DFT results

compound & functional & remark & result \\
\hline
single yttrium adatom on a bare InP(110) surface & rev-vdW-DF2 & the same calculation in r2SCAN+rVV10 missed its lab check on barriers; the adatom is metastable, as it's lower once it enters or rearranges the surface; it may sink or react before it hops; it lies within the top layers, so is no ordinary adatom & lowest hopping diffusion barrier 0.660 eV; hopping diffusion barrier along the second easiest direction 1.317 eV \\
a single Sn adatom on Si(100)-(2×1), with one Cl on each dimer atom & HSE06//r2SCAN+rVV10 & the same calculation in r2SCAN+rVV10 missed its lab check on barriers; the adatom is metastable, as it's lower once it enters or rearranges the surface; may depend on the cell and k-mesh & lowest hopping diffusion barrier 0.683 eV; hopping diffusion barrier along the second easiest direction 0.752 eV \\
single manganese adatom on a bare GaAs(110) surface & HSE06//r2SCAN+rVV10 & the same calculation in r2SCAN+rVV10 missed its lab check on barriers & lowest hopping diffusion barrier 0.417 eV; hopping diffusion barrier along the second easiest direction 1.213 eV \\
a single Sb adatom on Mo(211) & r2SCAN+rVV10 & this method missed its lab check on barriers; the slab's magnetism may be an artefact & lowest hopping diffusion barrier 0.528 eV; hopping diffusion barrier along the second easiest direction 1.571 eV; exchange-mechanism migration barrier of the adatom at the surface 1.728 eV \\
single nickel adatom on ruthenium (0001) subjected to 1.5% in-plane biaxial compression & RPBE & not checked against measurements & lowest hopping diffusion barrier 0.201 eV \\
individual Mn adatom on Ni(111) at +1.5% (tensile) in-plane biaxial strain & r2SCAN+rVV10 & not checked against measurements & lowest hopping diffusion barrier 0.078 eV \\
chlorine adatom on tungsten (100) & PBEsol & the same calculation in r2SCAN+rVV10 missed its lab check on barriers & lowest hopping diffusion barrier 0.343 eV; hopping diffusion barrier along the second easiest direction 0.417 eV \\
single silver adatom on copper (100) subjected to 1.5% in-plane biaxial compression & RPBE & not checked against measurements & lowest hopping diffusion barrier 0.317 eV \\
single tungsten adatom on rhodium (111) subjected to 1.5% in-plane biaxial compression & RPBE & not checked against measurements & lowest hopping diffusion barrier 0.416 eV \\
nickel adatom on aluminum (110) & r2SCAN+rVV10 & this method missed its lab check on barriers; the adatom is metastable, as it's lower once it enters or rearranges the surface & lowest hopping diffusion barrier 0.695 eV; hopping diffusion barrier along the second easiest direction 1.568 eV; exchange-mechanism migration barrier of the adatom at the surface 0.532 eV \\
adsorbed Na monomer on ML 1T-PtSe$_{2}$ & rev-vdW-DF2 & the same calculation in r2SCAN+rVV10 missed its lab check on barriers & lowest hopping diffusion barrier 0.093 eV \\
zinc adatom on silver (100) & r2SCAN+rVV10 & this method missed its lab check on barriers & lowest hopping diffusion barrier 0.373 eV; exchange-mechanism migration barrier of the adatom at the surface 0.509 eV \\